First-principles data

r2SCAN+rVV10 gives a single Bi adatom on Rh(100) (remark: this method missed its lab check on metal adatoms; the program warned about an electronic state) an adsorption energy referenced to the isolated gas-phase atom (negative if bound) of -5.039 eV.
PBEsol gives a single Al adatom on bare rutile TiO2(110) (remark: the same calculation in r2SCAN+rVV10 missed its lab check on metal adatoms; the adatom is metastable, as it's lower once it enters or rearranges the surface; depends on the slab's thickness) an adsorption energy referenced to the isolated gas-phase atom (negative if bound) of -4.013 eV.
rev-vdW-DF2 predicts that a single Si adatom on bare W-terminated WC(0001) (remark: not checked against measurements) has an adsorption energy referenced to the isolated gas-phase atom (negative if bound) of -5.024 eV.
r2SCAN+rVV10 predicts that In/W₂N(001) (single adatom, clean surface, tetragonal β-Mo₂N structure type) (remark: this method missed its lab check on metal adatoms; the slab's magnetism may be an artefact; the surface is metastable, as it has a lower form) has an adsorption energy referenced to the isolated gas-phase atom (negative if bound) of -3.508 eV.
RPBE predicts that an isolated In adatom on Re(0001) (remark: the same calculation in r2SCAN+rVV10 missed its lab check on metal adatoms) has an adsorption energy referenced to the isolated gas-phase atom (negative if bound) of -2.562 eV.
r2SCAN+rVV10 predicts that Co/β-Si₃N₄(0001) (single adatom, clean surface) (remark: this method missed its lab check on metal adatoms; the adatom is metastable, as it's lower once it enters or rearranges the surface; the surface is metastable, as it has a lower form) has an adsorption energy referenced to the isolated gas-phase atom (negative if bound) of -4.592 eV.
RPBE gives an isolated Ge adatom on Cu(110) (remark: not checked against measurements) an adsorption energy referenced to the isolated gas-phase atom (negative if bound) of -3.877 eV.
r2SCAN+rVV10 gives single-atom Re on H-saturated diamond(111) (one H per top-layer C) (remark: this method missed its lab check on metal adatoms; the adatom is metastable, as it's lower once it enters or rearranges the surface; it has partly or wholly broken a bond of the surface) an adsorption energy referenced to the isolated gas-phase atom (negative if bound) of -0.611 eV.
RPBE predicts that a single Zn adatom on bare NiAl(110) (remark: the same calculation in r2SCAN+rVV10 missed its lab check on metal adatoms) has an adsorption energy referenced to the isolated gas-phase atom (negative if bound) of -0.665 eV.
r2SCAN+rVV10 gives a single Mo adatom on the Al(111) surface alloy with 25 at.% Ge in the outermost layer (remark: this method missed its lab check on metal adatoms; the adatom is metastable, as it's lower once it enters or rearranges the surface; functionals disagree on its spin; the added element's arrangement is assumed) an adsorption energy referenced to the isolated gas-phase atom (negative if bound) of -2.866 eV.
PBEsol predicts that an isolated Rh adatom on Hf(0001) (remark: the same calculation in r2SCAN+rVV10 missed its lab check on metal adatoms) has an adsorption energy referenced to the isolated gas-phase atom (negative if bound) of -7.661 eV.
RPBE predicts that a single Zr adatom on TiN(111), with a full layer of NH in the places of the next N (remark: the same calculation in r2SCAN+rVV10 missed its lab check on metal adatoms; the adatom is metastable, as it's lower once it enters or rearranges the surface; it has partly or wholly broken a bond of the surface; an idealized termination) has an adsorption energy referenced to the isolated gas-phase atom (negative if bound) of -6.386 eV.
RPBE gives C/NiSi(010) (single adatom, clean surface, Pnma setting with b shortest) (remark: not checked against measurements; the thin slab distorts; the surface is metastable, as it has a lower form) an adsorption energy referenced to the isolated gas-phase atom (negative if bound) of -6.244 eV.
rev-vdW-DF2 gives an isolated S atom adsorbed on the basal plane of single-layer 1T-PtSe₂ (remark: not checked against measurements) an adsorption energy referenced to the isolated gas-phase atom (negative if bound) of -2.188 eV.
RPBE gives Au/Ru(0001) (single adatom, 1.5% biaxial compression) (remark: the same calculation in r2SCAN+rVV10 missed its lab check on metal adatoms) an adsorption energy referenced to the isolated gas-phase atom (negative if bound) of -2.712 eV.
r2SCAN+rVV10 predicts that an isolated Pt adatom on Ir(100) (remark: this method missed its lab check on metal adatoms) has an adsorption energy referenced to the isolated gas-phase atom (negative if bound) of -6.193 eV.